Within r2SCAN + Kubo-Greenwood on PBEsol geometries, randomly placed Nb atoms on Ni sites in NiSi (Pnma) (24% of Ni sites, equivalent to 12.0 per 100 total lattice sites, no thermal vibrations, isotropic average) (remark: the lattice partly rebuilt itself on relaxing; a cell changed shape, which a film might not allow; not fully relaxed) is found to have a residual electrical resistivity of 213 μΩ-cm and a ρ_res/c (c = defect concentration) of 18 μΩ cm per % of sites.
Substitutional ruthenium on the zinc site in MgZn3Se4 (P-43m) (ordered alloy, under the most favorable growth conditions for the defect, Δμ_Ru = 0 eV and Δμ_Zn = -0.92 eV relative to the elemental phases) was studied in r2SCAN with HSE06 band edges (remark: not checked against measurements), where its energy of formation for net charge +2 with the electron chemical potential at the VBM equals 0.73 eV, its energy of formation for net charge +1 with the electron chemical potential at the VBM equals 1.31 eV, its energy of formation for net charge 0 with the electron chemical potential at the VBM equals 2.33 eV, its energy of formation for net charge -1 with the electron chemical potential at the VBM equals 4.42 eV, its energy of formation for net charge -2 with the electron chemical potential at the VBM equals 7.68 eV and its defect formation energy E^f for a mid-gap Fermi level equals 2.33 eV.
interstitial O near the interface of amorphous Al2O3 on amorphous In3GaZn2O8 (1.4 Å into the amorphous Al2O3 from interface 2, bonded to 1 Al + 2 O at charge +2, bonded to 3 Al + 1 In at charge -2) was studied in DFT-r2SCAN (remark: one site in one model; the same calculation in HSE06 missed its lab check), where its effective Hubbard correlation energy U of the defect at charge 0 equals 1.32 eV.
Interstitial H in ZrSiO4 (I41/amd) (charge 0, spin 1/2, about C1 symmetry, nucleus: O with 1 Si at 1.61 Å and 2 Zr at 2.16 to 2.19 Å, 2.16 Å from the atom with the most spin) was studied in r2SCAN on HSE06 geometries (remark: this charge is never the stable one), where its N↑ − N↓ in the atom's Voronoi cell equals 0.037 electrons.
AlH3(N(CH3)3) adsorbed on Pt(111) was studied in rev-vdW-DF2, where its length of the Al–N bond in the adsorbed state equals 2.12 angstrom, its length of the C–N bond in the adsorbed state equals 1.47 angstrom and its length of the Al–H bond in the adsorbed state equals 1.60 angstrom.
Substitutional germanium on the lanthanum site in hexagonal La2O3 (μ_tot(q = -1) = 0 μB, μ_tot(q = -2) = 1 μB) was studied in DD-r2SCAN (remark: one charge is never the lowest (negative U); such values missed their lab check), where its vertical photoionization energy for electron emission from charge state -2 equals 2.83 eV.
Within rev-vdW-DF2 on r2SCAN+rVV10 geometries, the reaction Zn-O + H2O → Zn-OH + H-O of one molecule with one Zn-O bond in amorphous ZnSnO3 (at one 2 Å bond picked for a low transition state, with the attacked Zn bonded to 4 O, and the leaving O to 2 Zn and 1 Sn at angles of 97° and 125° to the bond) (remark: the same calculation in r2SCAN+rVV10 missed its lab check on reaction energies; a learned potential made the glass; other bonds change too; the search is unsure in glasses with a metal; includes a lasting rearrangement of the glass) is found to have a reaction energy ΔE referenced to the isolated molecule and the bare glass, negative if favorable of 0.33 eV.
CHCCHCC* → CCCHCC* + H* on I-precovered Al/Co-terminated CoAl(110) (3.3 I/nm²) (0.91 nm² surface supercell) was studied in rev-vdW-DF2 (remark: this method missed its lab check on clean surfaces' barriers; the barrier may be too high, as the path starts above the reactants' lowest state), where its reaction barrier measured from the adsorbed reactant equals 1.23 eV, its Ea,rev (from separately adsorbed products) equals 1.05 eV and its ΔETS relative to the clean surface (gas-phase reference for both) equals 1.02 eV.
Within HSE06 on r2SCAN+rVV10 geometries, a free-standing (001) film of 6 cation layers cut from polar orthorhombic (Pca21) ZrO2 (polar axis c, with 2 × (O added as a peroxide) on each face per 27 Å² cell, faces named by its polarization as cut) (remark: not checked against measurements; the film left that phase as it relaxed, and what it became depends on the search; rough, as the bare film leaves this phase) is found to have a peroxide formation energy per added O, referenced to the clean slab and O2 (negative = exothermic) of 0.416 eV.
Within ωB97X-D3(BJ), Rh(Me-amd)(CO)2 + CH3 → Rh(CH3NC(CH3)NCH2)(CO)2 + CH4 in the gas phase (Me-amd: N,N'-dimethylacetamidinate) is found to have a Hirshfeld partial charge on the Rh atom of the first product of 0.19 e, a C–H internuclear separation for the new bond in the second-listed product of 1.10 angstrom, a Mayer bond order of the new C-H bond in the second product of 1.00 and a charge on the carbon centre in the second product by Hirshfeld partitioning of -0.17 e.
Within HISS, an O vacancy near the interface of SiO2 on the polar faces of Al0.25Ga0.75N (2.7 Å into the amorphous SiO2 from interface 2, the N face, (000-1), of Al0.25Ga0.75N against SiO2, at a site bonded to 2 Si, Fermi level at the VBM of Al0.25Ga0.75N, against O2 molecules) (remark: one site in one model; not checked against measurements) is found to have a formation energy (q = 0) of 6.10 eV.
the fourth transition state in the aqueous cleavage of the Si-O bond of SiF3-OSiH3 (a cluster model of SiO2) by F⁻ (2 further explicit waters, etchant at 1 mol/L, associative path; at this point: Si-O breaks) was studied in ωB97M-V/SMD//B3LYP-D4, where its Si–O(leaving group) Wiberg bond index equals 0.09, its intrinsic atomic orbital partial charge on the central silicon atom equals 2.02 e and its leaving O atom charge (IAO) equals -0.90 e.
An O atom (neighbours Zn at 2.04 Å (which has 4 O), In at 2.06 Å (4 O), In at 2.13 Å (4 O); 1.87 Å from the defect) at an O vacancy (charge +2; the missing O was bonded to 4 In; nearest metals In at 2.1 Å, In at 2.2 Å, In at 2.4 Å, In at 2.8 Å and Zn at 3.0 Å) in amorphous ternary oxide containing indium and zinc in a mole ratio of 1 to 2 (broadened by 1 eV, energy scale aligned to the experimental peak of ZnO) was studied in LAK with a full core hole on r2SCAN geometries (remark: such values missed their lab check; a learned potential made the glass; includes a lasting rearrangement of the glass), where its O K-edge absorption onset at a cross section of 0.25 Mb equals 531.09 eV, its intensity-weighted mean energy of the O K-edge absorption (528–548 eV) equals 538.34 eV, its O K-edge XAS peak position (1st of 3 peaks) equals 532.3 eV, its O K-edge photoabsorption peak location (no. 2 of 3) equals 537.0 eV and its O K-edge photoabsorption peak location (no. 3 of 3) equals 545.5 eV.
Within DFT-HSE06, substitutional selenium on the nitrogen site in β-Si3N4 (charge +2, spin 1/2, on the N site with 3 Si at a mean 1.73 Å, about C3h symmetry, nucleus: N with 3 Si at 1.73 Å, 5.76 Å from the atom with the most spin, mean of 2 alike) is found to have an a_iso(¹⁴N) of 0.73 MHz, a dipolar hyperfine coupling T of ¹⁴N (A∥ = A_iso + 2T) of 0.72 MHz, a ¹⁴N NQCC of -2.10 MHz, an EFG asymmetry parameter η of 0.00, a N↑ − N↓ in the atom's Voronoi cell of 0.012 electrons and an atomic p spin population ρp (PAW sphere) of 0.009 electrons.
Interstitial iodine (I_i) diffusion in RuAl (Pm-3m) (I_Al at rest (Al ejected), p(HI) = p(H2) = 1 bar, infinite dilution, compound formation suppressed) was studied in r2SCAN + harmonic transition-state theory (remark: not checked against measurements; the lowest interstitial has a host atom off its site, which may take a high barrier to reach; the small cell strains the interstitial, raising its energy; the small cell strains the saddle, raising its energy; reaching this path from the most stable site may cost more), where its base-10 logarithm of the permeability in atoms per meter per second at 100 °C equals -119.2, its base-10 logarithm of the permeability in atoms per meter per second at 400 °C equals -58.5 and its base-10 logarithm of the permeability in atoms per meter per second at 800 °C equals -30.2.
the gas-phase ligand exchange SiH2Br2 + BH3 → SiH3Br + BH2Br was studied in ωB97X-D3(BJ), where its S(TS) − S(separated reactants) at 298 K and 1 bar on the singlet spin surface equals -150.0 J/(mol K) and its ΔZPVE from the separated reactants to the singlet TS equals 14.2 kJ/mol.
Within r2SCAN+rVV10, the tetragonal polymorph of Hf0.5Zr0.5O2 (P42/nmc) with 12.5% of its cation sites taken by La and 6.25% by Mo (σ = 0, single SQS configuration, Hf13Zr13La4Mo2O64) (remark: this method missed its lab check; the tetragonal cell is distorted, and is tetragonal only on average) is found to have a mean static k value at fixed strain of 37.7, a smallest eigenvalue of the static εr tensor at zero strain change of 22.7, an ε2^S (static, ε1^S ≤ ε2^S ≤ ε3^S, principal values) of 38.2 and a largest principal static dielectric constant at fixed strain of 52.0.
A B atom (bonded to 3 F, and to O of the surface) of intact adsorbed BF3 on Si0.5Ge0.5(100), with OH on each dimer's Si and H on its Ge, on alternate sides of the row (coverage 0.82 per nm²) was studied in r2SCAN on r2SCAN+rVV10 geometries (remark: one random arrangement of the alloy), where its ground-state Bader charge of B equals 2.46 e, its final-state Bader charge of B, including the core-hole charge equals 2.33 e and its change in adsorbate Bader electron population from the ground state to the core-hole state (overestimates electron transfer) equals 0.41.
Within DFT-r2SCAN, substitutional titanium on the tin site in inverse spinel Zn2SnO4 (P4_122) is found to have a Q_Bader(Ti), q = 0 of 2.34 e.
Within HSE06 on r2SCAN geometries, a Ga atom (bonded to 5 O; to 6 O without the defect; 2.33 Å from the defect) at an O vacancy with one H 2.1 Å away (charge -1; as H on metal; the missing O was bonded to 2 In, 1 Ga and 1 Zn; the metals nearest to the vacant site are In at 1.3 Å, In at 2.1 Å, Ga at 2.3 Å, Zn at 2.7 Å and Ga at 3.4 Å) in amorphous InGaZnO4 quenched at 3 K/ps (remark: such values missed their lab check; a learned potential made the glass; metals trap two of the electrons, and in HSE06 such forms are almost never as stable as charge +1) is found to have a ⁷¹Ga quadrupolar coupling constant C_Q of -11.5 MHz.
the gas-phase ligand transfer SiH[N(CH3)2]3 + SiH2Cl2 → SiCl[N(CH3)2]3 + SiH3Cl was studied in PW6B95-D3(BJ)//ωB97X-D3(BJ) (remark: not checked against measurements), where its ΔH_rxn at 298 K equals -25.6 kJ/mol.
A surface Ga atom (bonded to 3 N, and to O of the adsorbate; level with the adsorbate-free surface's top heavy atom) beside intact adsorbed AlMe2(OiPr) on clean GaN(10-10) surface (adsorbed at a surface density of 1.01 × 10¹⁴ per cm²) was studied in r2SCAN ΔSCF on r2SCAN+rVV10 geometries (remark: its lab check passed, but had no case like this; its calibration, in a metal, may not carry over; at best metastable, as a reacted form is lower), where its Ga 2p3/2 binding energy (referenced to the vacuum level of the adsorbate-free surface, calibrated to one measured line) equals 1121.73 eV.
the reaction SiH3CH3* → CH3* + SiH3* on Si-terminated C54-TiSi2(111) precovered with 17.6 Ti per nm² (1.36 nm² surface supercell) was studied in harmonic transition-state theory on RPBE//rev-vdW-DF2 (remark: the program warned about an electronic state; an adsorbed state may be short-lived; the barrier may be far too high, as the path may not begin at the reactant's lowest pose; the path may rise further; only an estimate, as no saddle converged; further bonds break past the saddle), where its log10 of the reverse rate constant in s⁻¹ at 300 °C, per site at unit coverages equals -4.0.
Within r2SCAN+rVV10, Zn/Ti co-substituted AlN in the layered hexagonal phase, kept flat, with cation-site fractions of 8.33% and 8.33%, respectively (wz (0001) in-plane lattice, ε∥ = -2%, 1 SQS, Al40Zn4Ti4N48) (remark: not checked against measurements) is found to have a lattice constant a of 3.075 angstrom and a cell length c of 4.584 angstrom.
the reaction Al(hfac)(CH3)2* → Al(hfac)(CH3)* + CH3* on Rh(100) (hfac: hexafluoroacetylacetonate) was studied in harmonic transition-state theory on RPBE//rev-vdW-DF2, where its log10 of the reverse rate constant in s⁻¹ at 300 °C, per site at unit coverages equals 3.8 and its log10 of the reactive sticking probability at 300 °C equals -9.7.
Within PBEsol on rescaled RPBE geometries, a phosphorus interstitial in Co (P6_3/mmc) (ferromagnetic host, exposed to PH3 and H2 at 1 bar each, provided no compound precipitates) (remark: not checked against measurements) is found to have a log₁₀ solubility of P (P/host atomic ratio) at 100 °C of -23.4, a log₁₀ solubility of P (P/host atomic ratio) at 400 °C of -12.4 and a log₁₀ solubility of P (P/host atomic ratio) at 800 °C of -7.2.
gaseous ZnF(OH) (name: fluoro(hydroxo)zinc) was studied in binary-encounter-Bethe (BEB) theory on G0W0 levels//ωB97X-D3(BJ) (remark: not checked against measurements), where its k_ion (Maxwellian electrons, kBT = 2 eV) equals 5e-17 m³/s, its k_ion (Maxwellian electrons, kBT = 3 eV) equals 5.7e-16 m³/s, its k_ion (Maxwellian electrons, kBT = 5 eV) equals 4.8e-15 m³/s and its k_ion (Maxwellian electrons, kBT = 10 eV) equals 3.1e-14 m³/s.
Within r2SCAN ΔSCF on r2SCAN+rVV10 geometries, a C atom (bonded to 2 H, C and S) of intact adsorbed EtSH on chlorinated rutile TiO2(110), with 2.6 terminal Cl and 2.6 bridging Cl per nm² (adsorbed at a surface density of 0.87 × 10¹⁴ per cm²) (remark: its lab check passed, but had no case like this) is found to have a C 1s binding energy (referenced to the vacuum level of the adsorbate-free surface, calibrated to one measured line) of 291.22 eV.
Within DD-r2SCAN, a vacancy–fluorine defect pair (V_C–F_C) in 4H-SiC (C_k–C_k site pair, M(q = +3) = 0 μ_B, M(q = +2) = 1 μ_B, with the q = +3 state metastable) is found to have a configuration coordinate displacement ΔQ for the +3/+2 transition of 1.54 amu^½ Å and a maximum displacement of any atom between the q = +3 and q = +2 geometries of 0.19 angstrom.
Within r2SCAN+rVV10, a short-circuited TaN(111)/Hf0.5Zr0.5O2(001)/TaN(111) capacitor with a polar Pca2_1 film and Ta-terminated electrodes (8 cation planes thick, ordered alloy, rock-salt TaN strained to fit the film, abrupt single-domain model, polarization counted from cubic fluorite, with 1 O removed for each outermost cation at its top interface, polarized toward the top interface) (remark: the same calculation in HSE06 missed its lab check; an electrode reconstructed) is found to have an electron barrier height for polarization directed away from the interface of 0.94 eV, an electron barrier height for polarization directed toward the interface of 0.50 eV, a p-type Schottky barrier with polarisation pointing away from the interface of 3.65 eV and a hole Schottky barrier height with polarization pointing toward the interface of 4.09 eV.
Within PBE0-D3(BJ)//ωB97X-D3(BJ), the protolysis of CpIn by PH3 in the gas phase, giving In(PH2) and cyclopentadiene (remark: the same calculation in ωB97M-V missed its lab check on activation energies) is found to have an activation enthalpy at 298 K relative to the separated reactants on the singlet surface of 102.8 kJ/mol.
Within ωB97M-V/SMD//B3LYP-D4, the wet-etch step in which HF in water breaks the Al-As bond of the AlAs cluster model AlCl2(H2O)-AsH2 (3 additional explicit water molecules, 1 M etchant, direct pathway without adduct formation) (remark: this method missed its lab check; includes the metal's uptake of water; the metal may hold too few waters) is found to have a Gibbs free energy of the reactant complex relative to the separated reactants at 25 °C of 0.3 kJ/mol, a Gibbs free energy of the first transition state (H transfer) relative to the separated reactants at 25 °C of 17.8 kJ/mol, a G(intermediate) − G(separated reactants) at 25 °C (bond intact, no new metal-bound group other than water) of -62.8 kJ/mol, a Gibbs energy of the second transition state relative to the separated reactants (Al-F forms, Al-As breaks and 2 H transfers, 25 °C) of 4.4 kJ/mol and a Gibbs free energy of the product complex relative to the separated reactants at 25 °C of -111.7 kJ/mol.